Computed values

We ran LDA on hafnium zirconium oxide (Hf3ZrO8) [#115] (+2.4% (001) biaxial strain) and found that its volume is 11 Å³/atom.
We ran LDA on rhombohedral tungsten disulphide (under an applied pressure of 1.5 GPa) and found that its theoretical smallest direct gap is 2.015 eV. In the lab, WS2 (3R, R3m) at ambient pressure shows a smallest direct gap of 2.06 eV (77 K, A exciton transition energy, exciton binding not added).
We ran r2SCAN on titanium zirconium molybdenum silicide (Ti2ZrMoSi4) [#6] and found that its density of states within about 0.2 eV of the Fermi level is 0.499 states/eV per atom.
We ran PBEsol on TlSe-type TlInS2 [I4/mcm] (+1.5% shear strain between [001] and [100]) (remark: without LO-TO splitting) and found that its top optical phonon is 330 cm-1.